Simulation summary

## a-SiO₂ (4.1 OH/nm²), tetrakis(dimethylamido)molybdenum adsorbed, surface cell area 1.45 nm²
rev-vdW-DF2//r²SCAN+rVV10 results
remark: not checked against measurements; one patch of a glass that a learned potential made; the slab has a lower form
molecular ΔE_ads (negative for binding): -1.27 eV

## Ru(0001), with a full layer of H in fcc hollows, MoCl5 adsorbed, 1.01 nm² cell
rev-vdW-DF2//r²SCAN+rVV10 results
remark: not checked against measurements; crowded by its periodic images; the adsorbed molecule is an ion
molecular ΔE_ads (negative for binding): -0.63 eV

## bare W(110), tetraisopropoxohafnium adsorbed on a full inhibitor layer of acetic acid (bound by AcOH → C2H3O2* + ½ H2; 7.4 per nm²), less one molecule per cell,, 1.48 nm² cell
rev-vdW-DF2//r²SCAN+rVV10 results
remark: not checked against measurements
molecular ΔE_ads (negative for binding): -0.64 eV

## a-Si₃N₄ slab terminated by NH₂ (4.3 nm⁻²) and NH (4.3 nm⁻²), Hf(NO3)4 adsorbed on a full inhibitor layer of acetylacetone (enol) (bound by Hacac + NH2* → C5H7O2* + NH3; 3.4 per nm²), surface cell area 1.16 nm²
rev-vdW-DF2//r²SCAN+rVV10 results
remark: not checked against measurements; one patch of a glass that a learned potential made; the slab has a lower form
molecular ΔE_ads (negative for binding): -1.44 eV

## bare TiN(100), butylsilane adsorbed, 1.16 nm² cell
r²SCAN+rVV10 results
remark: not checked against measurements
molecular ΔE_ads (negative for binding): -1.26 eV